DFT results

According to hybrid DFT (HSE06), InB<sub>2</sub>NSb<sub>2</sub> [#156] has a wavenumber of the lowest-lying optical phonon at the Brillouin zone centre (negative if imaginary) of 67.66 cm^-1.

According to DFT (r2SCAN), AuIn<sub>5</sub>S<sub>4</sub>Se<sub>4</sub> [#111] has a wavenumber of the lowest-lying optical phonon at the Brillouin zone centre (negative if imaginary) of -36.88 cm^-1.